- gas-phase dissociative ionization e⁻ + CH2NHMe → CH3NHCH⁺ + H + 2 e⁻, parent molecule: methylaminomethyl radical: CCSD(T)//ωB97X-D3(BJ) (remark: not checked against measurements) thermochemical threshold energy at 0 K 10.79 eV
- reaction of adsorbed N(CH3)2 with adsorbed NH3 to form adsorbed HN(CH3)2 and NH2 on Mo(321): harmonic transition-state theory on RPBE//rev-vdW-DF2 log10 of the forward rate constant in s⁻¹ (200 °C, per site at unit coverages) 2.5, log10 of the forward rate constant in s⁻¹ (300 °C, per site at unit coverages) 4.1, log10 of the forward rate constant in s⁻¹ (400 °C, per site at unit coverages) 5.2, log10 of the backward rate constant in s⁻¹ (300 °C, per site at unit coverages) 3.6
- vacuum-separated HfO2 (110) slab containing 8 cation layers and constructed from the monoclinic structure (space group P21/c), with 3 NH3 taken up on each face per 38 Å² cell: PBEsol on r²SCAN+rVV10 geometries (remark: not checked against measurements) surface energy (mean of both faces, relative to the crystal and free NH3 at 0 K) 0.2 J/m², energy relative to the bulk monoclinic (P21/c) phase and free NH3 at 0 K 62.4 meV per cation, energy change from the bare film (per NH3 taken up, negative if favorable) -1.039 eV
- bare W(110), reaction Mo(cht)(CO)3 → C10H7MoO3* + H* (by C-H scission; Mo(cht)(CO)3 = tricarbonyl(cycloheptatriene)molybdenum) at a full inhibitor layer of acetic acid (bound by AcOH → C2H3O2* + ½ H2; 7.4 per nm²), less one molecule per cell,, 1.48 nm² cell, gas at 10 Pa: transition-state theory on r²SCAN+rVV10 (remark: not checked against measurements; a lower path may exist; with estimated vibrations) log10 of the prefactor of the reaction from the adsorbed state in s⁻¹ (250 °C) 9.4, log10 of the rate constant of the reaction from the adsorbed state in s⁻¹ (250 °C) -18.5
- bare MgO(100), surface Mg atom (bonded to 5 O; 2.2 Å below the adsorbate-free surface's top heavy atom) beside intact adsorbed ZrCl4, coverage 0.71 per nm²: r²SCAN ΔSCF on r²SCAN+rVV10 geometries (remark: its lab check passed, but had no case like this; its calibration, in a metal, may not carry over; a bond of the surface opens) core-level Mg 2p3/2 binding energy (from the vacuum level of the adsorbate-free surface, calibrated to one measured line) 53.63 eV
- hydroxylated wurtzite ZnO(0001) (5.6 bridging OH/nm²), S atom (in C2H5S; bonded to C, and to 2 Zn of the surface) of the adsorbed product of the step OH* + EtSH → SEt* + H2O, coverage 0.92 per nm²: r²SCAN ΔSCF on r²SCAN+rVV10 geometries (remark: its lab check passed, but had no case like this; the slab has an unscreened polarization field; the slab's own field lowers the top's lines by roughly 0.2 eV against the substrate's; the product may have lower forms) core-level S 2p3/2 binding energy (from the vacuum level of the adsorbate-free surface, calibrated to one measured line) 165.40 eV
- Si(100)-(2×1):Br with one Br per dimer Si atom, one impact of a neutral 15 eV Ar atom, incident along the normal, on a line that passes 0.93 Å from Br 2.1 Å above the top and 0.70 Å from Si at the top, slab at 0 K, depths below the host's highest atom, negative above it: r²SCAN molecular dynamics (remark: one trajectory, not a mean) gain in potential energy (at 180.4 fs) 7.17 eV, gain in potential energy (at 516.4 fs) 6.25 eV
- reduced-density amorphous InGaZnO4 (ρ = 4.75 g cm⁻³), Zn atom (bonded to 4 O; 3.24 Å from the defect) at interstitial H (charge -1; as a hydroxyl; nearest metals Zn at 2.5 Å, Zn at 2.5 Å, Zn at 3.2 Å, Ga at 3.6 Å and In at 3.6 Å): r2SCAN (remark: not checked against measurements; a learned potential made the glass; metals trap two of the electrons, and in HSE06 such forms are almost never as stable as charge +1; without the cell's charged background, about 0.2 eV higher per unit of positive charge; with the core hole its sign may differ) initial-state Zn 1s binding-energy shift (relative to its element's mean in the defect-free film) -0.52 eV, initial-state Zn 1s binding-energy shift (relative to the same atom without the defect) -0.15 eV
- Ta_3/α-cristobalite SiO2(101), F coverage 4.9 per nm², lowest flat-lying form: r²SCAN+rVV10 (remark: the flat form isn't level) shortest Ta-Ta distance within the cluster 2.44 Å, shortest distance to a surface F atom 2.19 Å, net Bader charge on the cluster 1.29 e, net Hirshfeld spin moment on the cluster 1.0 μB, adhesion energy against the free cluster frozen in this shape (positive if bound) 2.67 eV
- zinc-blende GaAs (F-43m), Ca on Ga's site, charge -1: PBEsol (partly with r²SCAN force constants) + T-matrix (remark: not checked against measurements; the defect's scattering is probably a little low; a weak resonance can come from the cell's size; from a small supercell, whose images affect the defect strongly) resonant phonon-scattering frequency 1.1 THz
- polar Pca2₁ phase of HfO2 with 6.25 cat.% Ti, (001) film at -3% biaxial strain, one quasi-random Hf30Ti2O64 cell, uniform polarization reversal through the tetragonal structure: r2SCAN (remark: the same calculation in r2SCAN+rVV10 missed its lab check; the tetragonal structure is no minimum here, so the path may pass by others; real films switch at far lower fields) intrinsic coercive field from the path's steepest slope (forward) 21.4 MV/cm, intrinsic coercive field from the path's steepest slope (backward) 21.5 MV/cm
- N on O's site in amorphous In-Ga-Zn oxide (In:Ga:Zn = 1:1:2), at an O site originally bonded to Zn at 1.93 Å, Zn at 2.01 Å, In at 2.08 Å, Zn at 2.11 Å, Fermi level at the conduction band minimum, against ½N2 and ½O2: HISS (remark: a learned potential made the glass; not checked against measurements, and a related check on crystals missed; a single hole may be bound too weakly; one site in one model) formation energy (charge 0) 4.79 eV
- Si0.5Ge0.5(100)(2×1) surface with one hydrogen atom bonded to each end of every dimer, surface Si atom (bonded to Si and 2 Ge, and to O of the adsorbate; level with the adsorbate-free surface's top heavy atom) beside reacted acetylacetone (enol) (turned into C5H9O2 (with H from the slab, on Si)), coverage 0.82 per nm²: PBEsol ΔSCF on r²SCAN+rVV10 geometries (remark: one random arrangement of the alloy; other products may be lower) core-level Si 2p3/2 binding energy (from the vacuum level of the adsorbate-free surface, calibrated to one measured line) 104.83 eV, core-level Si 2p3/2 binding-energy shift (relative to the substrate's own line) 0.75 eV
- C dangling bond back-bonded to three Si atoms near the SiO2/4H-SiC(1-100) interface, 0.4 Å into the 4H-SiC from interface 1: HISS (remark: one site in one model; one charge is only metastable; the same calculation in HSE06 failed its lab check) transition level above valence band of 4H-SiC (+1/0) -0.26 eV
- body-centered cubic Mo(111) covered by a thin melt-quenched SiO2 overlayer, layer of 39 atoms per nm², mean of 2 samples, 155 Å² surface cell: r2SCAN (remark: not checked against measurements; a learned potential made the layer) fraction of reflected electrons that keep their in-plane wavevector 0.53, fraction of electrons reflected into another band 0.50
- the gas-phase dissociative ionization e⁻ + iBu → Me2C=CH2⁺ + H + 2 e⁻, parent molecule: isobutyl radical: B2GP-PLYP-D3(BJ)//ωB97X-D3(BJ) (remark: not checked against measurements) thermochemical threshold energy at 0 K 10.21 eV